{"formula": "Hf5Se4", "sg": "I4/m, No. 87", "case": "iodine substitutional on selenium, substituted fraction x = 1/12", "xc": "r²SCAN+SOC", "electronic DOS in a window of about ±0.4 eV centered on the Fermi energy [states/eV per atom]": 0.446}
{"formula": "triuranium octoxide (U3O8)", "sg": "Cmmm, No. 65", "xc": "PBEsol", "remark": "doubtful", "electronic DOS in a window of about ±0.4 eV centered on the Fermi energy [states/eV per atom]": 0.905, "spin polarization near the Fermi level [%]": 70.02}
{"formula": "bismuth oxytelluride (Bi2O2Te)", "sg": "I4/mmm, No. 139", "xc": "rMS-RPBEl", "electronic DOS in a window of about ±0.4 eV centered on the Fermi energy [states/eV per atom]": 0.070}
{"formula": "Sr2Pt4GaAl3", "sg": "C222", "case": "K substituting for Sr, 1 in 6", "xc": "HSE06", "electronic DOS in a window of about ±0.4 eV centered on the Fermi energy [states/eV per atom]": 0.346}
{"formula": "Fe3Al", "sg": "Fm-3m", "case": "Pt substituting for Fe (next to 4 Al and 4 Fe), 8.33% Pt", "xc": "rVV10", "electronic DOS in a window of about ±0.4 eV centered on the Fermi energy [states/eV per atom]": 0.867, "spin polarization near the Fermi level [%]": -25.26, "net spin magnetisation per cell [Bohr magnetons]": 22.18, "largest single-site spin moment (m_max) [Bohr magnetons]": 2.461}
{"formula": "molybdenum mononitride (MoN)", "sg": "P3m1, No. 156", "case": "sulfur substitutional on nitrogen, substituted fraction x = 1/18", "xc": "HSE06", "electronic DOS in a window of about ±0.4 eV centered on the Fermi energy [states/eV per atom]": 0.405}
{"formula": "Sc2SnS4", "sg": "P4/mmm, No. 123", "case": "nitrogen substitutional on sulfur (next to 4 Sc and 2 Sn), 25% N doping", "xc": "r²SCAN+rVV10", "electronic DOS in a window of about ±0.4 eV centered on the Fermi energy [states/eV per atom]": 0.112}
{"formula": "Pt6PdNi8", "sg": "C2/m, No. 12", "case": "neutral platinum-site vacancy (site 2 of 2), periodic cell with 30 atoms", "xc": "PBEsol", "electronic DOS in a window of about ±0.4 eV centered on the Fermi energy [states/eV per atom]": 1.488, "spin polarization near the Fermi level [%]": -43.12, "net spin magnetisation per cell [Bohr magnetons]": 15.56, "largest single-site spin moment (m_max) [Bohr magnetons]": 0.822}
{"formula": "MgAg2Ga5", "sg": "Pbam, No. 55", "xc": "HISS", "electronic DOS in a window of about ±0.4 eV centered on the Fermi energy [states/eV per atom]": 0.276}
{"formula": "BaTeS2", "sg": "P4mm", "xc": "r2SCAN", "electronic DOS in a window of about ±0.4 eV centered on the Fermi energy [states/eV per atom]": 0.169}
{"formula": "Cs2Lu2Bi2S", "sg": "I4/mmm, No. 139", "case": "neutral lutetium-site vacancy, periodic cell with 35 atoms", "xc": "r2SCAN", "electronic DOS in a window of about ±0.4 eV centered on the Fermi energy [states/eV per atom]": 0.295}
{"formula": "Co3Cu2Al2", "sg": "R3m, No. 160", "case": "iridium substitutional on cobalt (site 1 of 3), 16.7% Ir doping", "xc": "optB88-vdW", "electronic DOS in a window of about ±0.4 eV centered on the Fermi energy [states/eV per atom]": 0.887, "spin polarization near the Fermi level [%]": -38.11, "net spin magnetisation per cell [Bohr magnetons]": 6.819, "largest single-site spin moment (m_max) [Bohr magnetons]": 1.667}
{"formula": "WMoIr3Co3", "sg": "P-6m2", "case": "Fe substituting for Co, 1 in 9", "xc": "r2SCAN", "electronic DOS in a window of about ±0.4 eV centered on the Fermi energy [states/eV per atom]": 0.650, "spin polarization near the Fermi level [%]": -16.08, "net spin magnetisation per cell [Bohr magnetons]": 11.22, "largest single-site spin moment (m_max) [Bohr magnetons]": 2.416}
{"formula": "CaPt2O4", "sg": "P42/mmc", "case": "neutral Pt vacancy, 28-atom cell", "xc": "HSE06", "electronic DOS in a window of about ±0.4 eV centered on the Fermi energy [states/eV per atom]": 0.349}
{"formula": "Pd7InGe2", "sg": "Fmmm", "case": "Si substituting for Ge, 1 in 6", "xc": "PBEsol", "electronic DOS in a window of about ±0.4 eV centered on the Fermi energy [states/eV per atom]": 0.299}
{"formula": "NaInGe", "sg": "F-43m", "case": "neutral In vacancy, 24-atom cell", "xc": "r2SCAN", "electronic DOS in a window of about ±0.4 eV centered on the Fermi energy [states/eV per atom]": 0.260}
{"formula": "Hf2TiSnS6Se2", "sg": "Cm, No. 8", "xc": "r²SCAN+D3(BJ)", "electronic DOS in a window of about ±0.4 eV centered on the Fermi energy [states/eV per atom]": 0.137, "mixing enthalpy with respect to Pm HfTiS3Se and Pm HfSnS3Se [meV atom⁻¹]": 16.69}
{"formula": "TiIrSi", "sg": "P31m, No. 157", "xc": "rev-vdW-DF2", "electronic DOS in a window of about ±0.4 eV centered on the Fermi energy [states/eV per atom]": 0.667}
{"formula": "HfCu8In3", "sg": "Cm", "case": "Zn substituting for In (next to 12 Cu, 3 Hf and 1 In), 1 in 9", "xc": "HSE06", "electronic DOS in a window of about ±0.4 eV centered on the Fermi energy [states/eV per atom]": 0.178}
{"formula": "WTi3O8", "sg": "Pmm2", "case": "neutral O vacancy (site 1 of 6), 24-atom cell", "xc": "PBEsol", "electronic DOS in a window of about ±0.4 eV centered on the Fermi energy [states/eV per atom]": 0.062, "net spin magnetisation per cell [Bohr magnetons]": 0.000, "largest single-site spin moment (m_max) [Bohr magnetons]": 0.000}
{"formula": "Ir3RhIn4", "sg": "I4/mmm, No. 139", "case": "neutral rhodium on the indium site, periodic cell with 32 atoms", "xc": "PBEsol", "electronic DOS in a window of about ±0.4 eV centered on the Fermi energy [states/eV per atom]": 0.564}
{"formula": "CsKUBr6", "sg": "F-43m", "xc": "PBEsol", "remark": "doubtful", "electronic DOS in a window of about ±0.4 eV centered on the Fermi energy [states/eV per atom]": 0.834, "spin polarization near the Fermi level [%]": 99.75}
{"formula": "Pb2ZrNbO6", "sg": "R3m, No. 160", "case": "gallium substitutional on lead (site 1 of 2), substituted fraction x = 1/8", "xc": "PBEsol", "electronic DOS in a window of about ±0.4 eV centered on the Fermi energy [states/eV per atom]": 0.308}
{"formula": "Nb2CN", "sg": "Cmc21", "case": "neutral C-on-N antisite, 32-atom cell", "xc": "optPBE-vdW", "electronic DOS in a window of about ±0.4 eV centered on the Fermi energy [states/eV per atom]": 0.570}
{"formula": "Zr4AlN2", "sg": "Cmcm", "case": "P substituting for N, 25% P", "xc": "WC", "electronic DOS in a window of about ±0.4 eV centered on the Fermi energy [states/eV per atom]": 0.434}
{"formula": "Ga3AlN2Sb2", "sg": "P1, No. 1", "case": "neutral nitrogen-site vacancy (site 2 of 4), periodic cell with 32 atoms", "xc": "BLYP", "electronic DOS in a window of about ±0.4 eV centered on the Fermi energy [states/eV per atom]": 0.213}
{"formula": "divanadium phosphide (V2P)", "sg": "Pnma, No. 62", "case": "niobium substitutional on vanadium (13-fold site), 12.5% Nb doping", "xc": "LDA", "electronic DOS in a window of about ±0.4 eV centered on the Fermi energy [states/eV per atom]": 0.820}
{"formula": "famatinite (Cu3SbS4)", "case": "germanium substitutional on sulfur, substituted fraction x = 1/16", "xc": "r²SCAN+D3(BJ)", "electronic DOS in a window of about ±0.4 eV centered on the Fermi energy [states/eV per atom]": 0.292}
{"formula": "NbNiSn", "sg": "P63/mmc, No. 194", "case": "neutral tin on the niobium site, periodic cell with 36 atoms", "xc": "r²SCAN+rVV10", "electronic DOS in a window of about ±0.4 eV centered on the Fermi energy [states/eV per atom]": 0.675}
{"formula": "WRh3", "sg": "P63/mmc, No. 194", "case": "strontium substitutional on rhodium, 8.33% Sr doping", "xc": "AM05", "electronic DOS in a window of about ±0.4 eV centered on the Fermi energy [states/eV per atom]": 0.797}
{"formula": "Ta4Ag7PdCu4", "sg": "I4mm, No. 107", "xc": "r2SCAN", "electronic DOS in a window of about ±0.4 eV centered on the Fermi energy [states/eV per atom]": 0.484}
{"formula": "B2 NiMn", "sg": "Pm-3m", "case": "Si substituting for Ni, 1 in 16", "xc": "PBEsol", "electronic DOS in a window of about ±0.4 eV centered on the Fermi energy [states/eV per atom]": 0.864, "spin polarization near the Fermi level [%]": -44.55, "net spin magnetisation per cell [Bohr magnetons]": 65.86, "largest single-site spin moment (m_max) [Bohr magnetons]": 3.389}